Task: estimate the DFT-r2SCAN result for InSn (P4/mmm, tetragonal).
Answer: minimum In–In interatomic distance 3.17 angstrom and minimum Sn–Sn interatomic distance 3.17 angstrom

Task: estimate the DFT-r2SCAN result for Pd$_5$Ag$_4$ (I4/mmm, tetragonal).
Answer: nearest-neighbour bond length d(Pd–Ag) 2.80 angstrom and minimum Pd–Pd interatomic distance 2.81 angstrom

Q: What does DFT-r2SCAN give for Y$_4$C$_2$PH (Cmcm, orthorhombic)?
A: The nearest-neighbour bond length d(Y–H) is 2.18 angstrom, the nearest-neighbour bond length d(Y–C) is 2.45 angstrom and the nearest-neighbour bond length d(Y–P) is 2.82 angstrom.

Task: estimate the DFT-r2SCAN result for Sc6RhSb2 (P-62m).
Answer: nearest-neighbour bond length d(Sc–Rh) 2.69 angstrom and nearest-neighbour bond length d(Sc–Sb) 3.00 angstrom

Task: estimate the DFT-r2SCAN result for Zr$_3$Ni$_2$RhZn$_3$ (P$\bar{6}$2m, hexagonal).
Answer: nearest-neighbour bond length d(Ni–Zn) 2.56 angstrom, nearest-neighbour bond length d(Rh–Zn) 2.58 angstrom and nearest-neighbour bond length d(Zr–Ni) 2.73 angstrom

Q: What does r2SCAN+rVV10 give for Ba$_6$AsS$_3$Cl$_2$ (C2/m, monoclinic)?
A: The nearest-neighbour bond length d(Ba–S) is 3.14 angstrom, the nearest-neighbour bond length d(Ba–As) is 3.21 angstrom and the nearest-neighbour bond length d(Ba–Cl) is 3.28 angstrom.

Task: estimate the DFT-r2SCAN result for Ti5CoSn3 (P63/mcm).
Answer: nearest-neighbour bond length d(Ti–Co) 2.50 angstrom, minimum Ti–Ti interatomic distance 2.74 angstrom and nearest-neighbour bond length d(Ti–Sn) 2.81 angstrom

Task: estimate the r2SCAN+rVV10 result for BaCuSnP (P4/nmm, tetragonal).
Answer: nearest-neighbour bond length d(Cu–P) 2.39 angstrom, minimum Sn–Sn interatomic distance 2.92 angstrom and nearest-neighbour bond length d(Ba–P) 3.27 angstrom

Task: estimate the DFT-r2SCAN result for SrAgIn$_5$ (P4/mmm, tetragonal).
Answer: nearest-neighbour bond length d(Ag–In) 2.90 angstrom, minimum In–In interatomic distance 3.09 angstrom and nearest-neighbour bond length d(Sr–In) 3.34 angstrom

Q: What does r2SCAN+U give for Mg$_{30}$MnNbO$_{32}$ (P4/mmm, tetragonal)?
A: The nearest-neighbour bond length d(Mg–O) is 2.01 angstrom, the nearest-neighbour bond length d(Mn–O) is 2.16 angstrom and the nearest-neighbour bond length d(Nb–O) is 2.22 angstrom.

Q: What does DFT-r2SCAN give for Li$_{14}$Tc$_2$N$_9$ (P$\bar{3}$, trigonal)?
A: The nearest-neighbour bond length d(Tc–N) is 1.81 angstrom and the nearest-neighbour bond length d(Li–N) is 1.98 angstrom.

Task: estimate the DFT-r2SCAN result for Cs$_2$PbGa$_3$F$_{12}$ (R$\bar{3}$m, rhombohedral).
Answer: nearest-neighbour bond length d(Ga–F) 1.88 angstrom, nearest-neighbour bond length d(Pb–F) 2.56 angstrom and nearest-neighbour bond length d(Cs–F) 2.99 angstrom

Q: What does r2SCAN+rVV10 give for CsAg$_2$Cl$_3$ (Immm, orthorhombic)?
A: The nearest-neighbour bond length d(Ag–Cl) is 2.56 angstrom and the nearest-neighbour bond length d(Cs–Cl) is 3.53 angstrom.

Q: What does DFT-r2SCAN give for Sc$_5$Mg$_{24}$ (I$\bar{4}$3m, cubic)?
A: The minimum Mg–Mg interatomic distance is 2.81 angstrom and the nearest-neighbour bond length d(Sc–Mg) is 3.13 angstrom.

Task: estimate the DFT-r2SCAN result for YNi$_3$Al$_2$ (P6/mmm, hexagonal).
Answer: nearest-neighbour bond length d(Ni–Al) 2.40 angstrom and nearest-neighbour bond length d(Y–Al) 3.00 angstrom

Q: What does r2SCAN+rVV10 give for Fr$_2$LiAs (Cmcm, orthorhombic)?
A: The nearest-neighbour bond length d(Li–As) is 2.47 angstrom and the nearest-neighbour bond length d(Fr–Li) is 3.82 angstrom.